With GAM, we obtain for AlIn₅P₄Sb₂ in P3m1 a modulus of rigidity (Hill average) of 27.06 GPa, an E_Hill of 68.06 GPa, a single-crystal elastic constant C11 of 84.02 GPa, a single-crystal elastic constant C12 of 29.17 GPa, a single-crystal elastic constant C13 of 23.27 GPa and a single-crystal elastic constant C33 of 102.3 GPa.
With PET-OMat-S (machine-learned potential), we obtain for Ta2GeC in P63/mmc a single-crystal elastic constant C44 of 146.6 GPa, a polycrystalline Poisson's ratio ν (Hill average) of 0.278, a longitudinal wave velocity of the polycrystalline aggregate of 5.200 km/s, a S-wave velocity of the polycrystalline material of 2.883 km/s and a Debye temperature from elastic constants of 394.1 K.
With LDA, we obtain for NbW in P2₁/m a density of states within about 0.4 eV of the Fermi energy of 0.715 states/eV per atom.
Calculations on RuV₃ in Immm with HSE06 yield an average volume per atom of 13.0 Å³/atom.
With r2SCAN, we obtain for AlCNSi in P3m1 (-2.4% [112̄0] uniaxial strain, lateral dimensions fixed) a ΔE vs. the undeformed cell of 9.364 meV atom⁻¹ and a σ_uniaxial (tensile > 0) of -12.04 GPa.
Calculations on AlCeLaO₆Ti in R3 with MACE-MPA-0 (machine-learned potential) (remark: doubtful: the cell is unstable against strain in DFT) yield a modulus of rigidity (Hill average) of 57.63 GPa, an E_Hill of 156.1 GPa, a polycrystalline Poisson's ratio ν (Hill average) of 0.354, a longitudinal wave velocity of the polycrystalline aggregate of 6.307 km/s, a S-wave velocity of the polycrystalline material of 2.997 km/s and a Debye temperature from elastic constants of 442.9 K.
With vdW-DF3-opt2, we obtain for CsNaP₂Zn₂ in P3̄m1 an average volume per atom of 23.6 Å³/atom.
Calculations on CsNa₂NbO₄ in I4̄2m with LDA (remark: doubtful: it includes the strain energy of another functional's geometry) yield a formation enthalpy of -2.38 eV atom⁻¹.